| Crystal | Case | Theory | Lowest Wiberg bond order from Hf to the ligand's carbonyl O | Highest Wiberg bond order from Hf to the ligand's carbonyl O | Hf-OH bond order (Wiberg) | Hf–Ow Wiberg bond index (min) | Highest WBI among the Hf–H2O bonds |
|---|---|---|---|---|---|---|---|
| aqueous [Hf(C5H7O2)(OH)(H2O)4]²⁺ | pentagonal bipyramidal, singlet, ligand bound by 2 carbonyl O; ligand, in any protonation state: acetylacetonate | ωB97M-V/SMD//B3LYP-D4 with no outer waters | 0.53 | 0.55 | 1.07 | 0.34 | 0.38 |